Calculated properties

Q: What does DFT-PBEsol give for a (110) surface slab of Nb4W3Mo4 (about 9 Å thick (on the ordered crystal's own axes), with Cr for the outermost W)?
A: The work function is 4.2 eV.

Task: estimate the DFT-HSE06 result for hexagonal Pd5Zn in P-62m.
Answer: calculated band gap 0.0 eV

Task: estimate the DFT-r2SCAN result for a neutral Al self-interstitial in orthorhombic MgPtAl in Pnma (24-atom cell).
Answer: largest shift of a host atom 0.757 Å

Task: estimate the PBEsol+DMFT result for tetragonal Fe4Ir in I4/m.
Answer: largest lasting moment of a d shell in the paramagnet 1.963 μB and largest instantaneous moment of a d shell 2.441 μB

Task: estimate the BLYP result for a substitutional La dopant in W (tungsten) (12.5% La).
Answer: density of states within about 0.4 eV of the Fermi level 0.685 states/eV per atom

Task: estimate the vdW-DF-cx result for Sn substituting for Al in Ca5Ag2Al in Fmmm (1 in 4).
Answer: density of states within about 0.4 eV of the Fermi level 0.688 states/eV per atom

Q: What does HSE12s give for tetragonal Y2HfGa2 in P4/mbm?
A: The calculated band gap is 0.0 eV.

Q: What does TASK give for a (110) slab of cubic SrCaSn in F-43m (16.3 Å film)?
A: The ionization energy is 3.0 eV.

Task: estimate the vdW-DF3-opt1 result for tetragonal TiTa5Ni2 in P-4m2.
Answer: density of states within about 0.4 eV of the Fermi level 0.810 states/eV per atom

Q: What does PET-OMat-S (machine-learned potential) give for monoclinic Ag7CuAu in Cm?
A: The volume is 17 Å³/atom.

Q: What does DFT-r2SCAN give for a (110) surface slab of MgMnAu2 (about 9 Å thick)?
A: The work function is 4.2 eV.

Task: estimate the r²SCAN+rVV10 result for a neutral missing Al atom (14-fold site) in tetragonal Rh2NiAl3 in P4/mmm (24-atom cell).
Answer: density of states within about 0.4 eV of the Fermi level 0.303 states/eV per atom